Computed values

We ran DFT (r2SCAN) on La3Ni4In2 in #12 (remark: metallic, and in good metals electrons carry most of the heat) and found that its Pugh ratio (K/G) is 3.61, its longitudinal acoustic velocity is 3.74 km/s, its shear wave velocity is 1.68 km/s, its Debye velocity is 1.90 km/s, its Debye temperature is 203 K and its κL,min is 0.51 W/mK.
We ran DFT (r2SCAN) on LaY2S3 in #71 (remark: metallic, and in good metals electrons carry most of the heat) and found that its Pugh ratio (K/G) is 2.10, its longitudinal acoustic velocity is 5.51 km/s, its shear wave velocity is 2.97 km/s, its Debye velocity is 3.32 km/s, its Debye temperature is 350 K and its κL,min is 0.80 W/mK.
We ran DFT (r2SCAN) on K2Na(NH2)3 in P42/m and found that its Pugh ratio (K/G) is 1.86, its longitudinal acoustic velocity is 4.33 km/s, its shear wave velocity is 2.42 km/s, its Debye velocity is 2.69 km/s, its Debye temperature is 345 K and its κL,min is 0.94 W/mK.
When monoclinic GdAl3(BO3)4 in #5 is calculated with DFT (r2SCAN), the Pugh ratio (K/G) is 2.23, the longitudinal acoustic velocity is 8.64 km/s, the shear wave velocity is 4.58 km/s, the Debye velocity is 5.12 km/s, the Debye temperature is 731 K and the κL,min is 2.3 W/mK.
When Ti4CrSb2 in #140 is calculated with DFT (r2SCAN) (remark: metallic, and in good metals electrons carry most of the heat), the Pugh ratio (K/G) is 1.40, the longitudinal acoustic velocity is 5.00 km/s, the shear wave velocity is 3.03 km/s, the Debye velocity is 3.35 km/s, the Debye temperature is 372 K and the κL,min is 0.86 W/mK.
When La2AlCrS6 in #14 is calculated with DFT (r2SCAN), the Pugh ratio (K/G) is 2.22, the longitudinal acoustic velocity is 5.58 km/s, the shear wave velocity is 2.96 km/s, the Debye velocity is 3.31 km/s, the Debye temperature is 359 K and the κL,min is 0.85 W/mK.
We ran DFT (r2SCAN) on CaPt2Zn2 in #139 (remark: metallic, and in good metals electrons carry most of the heat) and found that its Pugh ratio (K/G) is 2.92, its longitudinal acoustic velocity is 3.95 km/s, its shear wave velocity is 1.92 km/s, its Debye velocity is 2.15 km/s, its Debye temperature is 243 K and its κL,min is 0.62 W/mK.
We ran DFT (r2SCAN) on La2Ni2Ag3 in C2/m (remark: metallic, and in good metals electrons carry most of the heat) and found that its Pugh ratio (K/G) is 2.94, its longitudinal acoustic velocity is 3.64 km/s, its shear wave velocity is 1.76 km/s, its Debye velocity is 1.98 km/s, its Debye temperature is 216 K and its κL,min is 0.54 W/mK.
When CaPt4Bi12 in #204 is calculated with r2SCAN+rVV10 (remark: metallic, and in good metals electrons carry most of the heat), the Pugh ratio (K/G) is 4.25, the longitudinal acoustic velocity is 2.97 km/s, the shear wave velocity is 1.26 km/s, the Debye velocity is 1.42 km/s, the Debye temperature is 138 K and the κL,min is 0.33 W/mK.
We ran DFT (r2SCAN) on HoMnSi in #62 (remark: metallic, and in good metals electrons carry most of the heat) and found that its Pugh ratio (K/G) is 1.47, its longitudinal acoustic velocity is 4.77 km/s, its shear wave velocity is 2.85 km/s, its Debye velocity is 3.15 km/s, its Debye temperature is 354 K and its κL,min is 0.83 W/mK.
When CaLa2Ru in #11 is calculated with DFT (r2SCAN) (remark: metallic, and in good metals electrons carry most of the heat), the Pugh ratio (K/G) is 2.28, the longitudinal acoustic velocity is 2.82 km/s, the shear wave velocity is 1.49 km/s, the Debye velocity is 1.66 km/s, the Debye temperature is 152 K and the κL,min is 0.31 W/mK.
When SrCaLa2Ir in #123 is calculated with DFT (r2SCAN) (remark: metallic, and in good metals electrons carry most of the heat), the Pugh ratio (K/G) is 1.93, the longitudinal acoustic velocity is 3.56 km/s, the shear wave velocity is 1.97 km/s, the Debye velocity is 2.19 km/s, the Debye temperature is 194 K and the κL,min is 0.37 W/mK.
When ZrNi5Al2 in #139 is calculated with DFT (r2SCAN) (remark: metallic, and in good metals electrons carry most of the heat), the Pugh ratio (K/G) is 2.22, the longitudinal acoustic velocity is 6.26 km/s, the shear wave velocity is 3.32 km/s, the Debye velocity is 3.71 km/s, the Debye temperature is 478 K and the κL,min is 1.3 W/mK.
We ran DFT (r2SCAN) on Pb2ZrTiO6 in #146 and found that its Pugh ratio (K/G) is 2.86, its longitudinal acoustic velocity is 4.12 km/s, its shear wave velocity is 2.01 km/s, its Debye velocity is 2.26 km/s, its Debye temperature is 282 K and its κL,min is 0.79 W/mK.
When BaCrN2 in #64 is calculated with DFT (r2SCAN), the Pugh ratio (K/G) is 3.32, the longitudinal acoustic velocity is 4.75 km/s, the shear wave velocity is 2.20 km/s, the Debye velocity is 2.48 km/s, the Debye temperature is 292 K and the κL,min is 0.79 W/mK.
When Ca3RhIn3Ge2 in P-62m is calculated with DFT (r2SCAN) (remark: metallic, and in good metals electrons carry most of the heat), the Pugh ratio (K/G) is 1.67, the longitudinal acoustic velocity is 4.50 km/s, the shear wave velocity is 2.60 km/s, the Debye velocity is 2.89 km/s, the Debye temperature is 303 K and the κL,min is 0.67 W/mK.